With DFT-r2SCAN, we obtain for orthorhombic Cd3SeTe2 (C222) (-4.5% biaxial strain in the (100) plane) a maximum distance from Se to its first-shell neighbors of 2.681 Å and a (100) out-of-plane strain of 5.499 %.
With PBE+D3(BJ), we obtain for monoclinic GaInSSe (Pm) (-0.75% uniaxial strain along [100]) a maximum distance from Se to its first-shell neighbors of 2.618 Å and a mean transverse normal strain of 0.194 %.
Calculations on monoclinic S2Se2SnZr (Pm) (+2.4% biaxial strain in the (100) plane) with PBE+D3(BJ) yield a maximum distance from Se to its first-shell neighbors of 2.807 Å and a (100) out-of-plane strain of -3.367 %.
Calculations on orthorhombic PbSSeSn (Pmm2) (-4.5% uniaxial strain along [001]) with DFT-PBEsol yield a maximum distance from Se to its first-shell neighbors of 2.974 Å and a mean transverse normal strain of 1.317 %.
With rev-vdW-DF2, we obtain for monoclinic PdPtSe4 (P2_1/c) (+1% biaxial strain in the (001) plane) a maximum distance from Se to its first-shell neighbors of 2.489 Å and a (001) out-of-plane strain of -2.524 %.
Calculations on MoSSe (Cm) (at 1.5 GPa) with PBE+D3(BJ) yield a maximum distance from Se to its first-shell neighbors of 2.524 Å and a relative volume change of -2.706 %.
With PBE+D3(BJ), we obtain for monoclinic In2SSe (Pm) (-1% uniaxial strain along [100]) a maximum distance from Se to its first-shell neighbors of 2.649 Å and a mean transverse normal strain of 0.282 %.
With DFT-PBEsol, we obtain for monoclinic CdSe2Zn (Cm) (-0.8% biaxial strain in the (001) plane) a maximum distance from Se to its first-shell neighbors of 2.640 Å and a (001) out-of-plane strain of 0.859 %.
With DFT-PBE, we obtain for orthorhombic Cd8SSeTe6 (Pmm2) (+1% biaxial strain in the (100) plane) a maximum distance from Se to its first-shell neighbors of 2.720 Å and a (100) out-of-plane strain of -0.843 %.
With DFT-PBE, we obtain for orthorhombic S4SeSn5 (Immm) (+2% biaxial strain in the (001) plane) a maximum distance from Se to its first-shell neighbors of 3.016 Å and a (001) out-of-plane strain of -1.407 %.
Calculations on orthorhombic Nb2Pd3Se8 (Pbam) with DFT-PBEsol yield a maximum distance from Se to its first-shell neighbors of 2.606 Å.
With DFT-PBEsol, we obtain for Hf3ZrSe8 (Amm2) (-1.5% biaxial strain in the (001) plane) a maximum distance from Se to its first-shell neighbors of 3.369 Å and a (001) out-of-plane strain of 0.982 %.
Calculations on monoclinic Se4SnTa (P2/m) (+3% uniaxial strain along [001]) with PBE+D3(BJ) yield a maximum distance from Se to its first-shell neighbors of 2.845 Å and a mean transverse normal strain of -0.930 %.
With rev-vdW-DF2, we obtain for monoclinic Ge4SSe2Te (Pm) (+1% uniaxial strain along [010]) a maximum distance from Se to its first-shell neighbors of 2.629 Å and a mean transverse normal strain of -0.398 %.
With DFT-PBE, we obtain for CdZnSSe (Pmm2) a maximum distance from Se to its first-shell neighbors of 2.653 Å.
Calculations on monoclinic HfSe4V (Pc) (+1.5% biaxial strain in the (001) plane) with DFT-PBEsol yield a maximum distance from Se to its first-shell neighbors of 2.867 Å and a (001) out-of-plane strain of -1.413 %.
Calculations on orthorhombic selenium (Se) (Pmma) (+0.75% biaxial strain in the (010) plane) with DFT-PBEsol yield a maximum distance from Se to its first-shell neighbors of 3.051 Å and a (010) out-of-plane strain of -0.196 %.
Calculations on W3MoSe8 (Imm2) (+1% biaxial strain in the (001) plane) with PBE+D3(BJ) yield a maximum distance from Se to its first-shell neighbors of 2.542 Å and a (001) out-of-plane strain of -0.253 %.
Calculations on TaW3Se8 (Pmm2) (+1.5% biaxial strain in the (010) plane) with PBE+D3(BJ) yield a maximum distance from Se to its first-shell neighbors of 2.588 Å and a (010) out-of-plane strain of -0.496 %.
Calculations on monoclinic Mo4SSe5Te2 (Pm) (-1.5% uniaxial strain along [010]) with PBE+D3(BJ) yield a maximum distance from Se to its first-shell neighbors of 2.540 Å and a mean transverse normal strain of 0.279 %.
With PBE+D3(BJ), we obtain for triclinic SSeSn (P1) (-0.5% biaxial strain in the (001) plane) a maximum distance from Se to its first-shell neighbors of 2.728 Å and a (001) out-of-plane strain of 0.511 %.
Calculations on W4S3Se5 (Cm) (+0.75% biaxial strain in the (100) plane) with PBE+D3(BJ) yield a maximum distance from Se to its first-shell neighbors of 2.541 Å and a (100) out-of-plane strain of -0.270 %.
Calculations on Sn2Ge2SSe3 (Pm) (-2% biaxial strain in the (001) plane) with r²SCAN+rVV10 yield a maximum distance from Se to its first-shell neighbors of 2.765 Å and a (001) out-of-plane strain of 1.058 %.
With DFT-PBEsol, we obtain for orthorhombic Cd2Hg3Se2Te3 (Imm2) a maximum distance from Se to its first-shell neighbors of 2.696 Å.